Calculated properties

At the HSE06 level, Ga2Cs2As2O (#12) ([100], [010] shear strain component = +2.25%) (remark: without LO-TO splitting) shows a highest zone-center phonon of 649 cm⁻¹.

According to PBEsol, V2NP (P63/mmc) has a formation energy of -1.0 eV per atom.

According to LDA, Al9LaSr2 (#166) (in the unit cell of Ca2LaAl9) has a density of states within about 0.4 eV of the Fermi level of 0.448 states/eV per atom.

At the r2SCAN level, Mo6Nb (#166) shows a density of states within about 0.2 eV of the Fermi level of 0.488 states/eV per atom.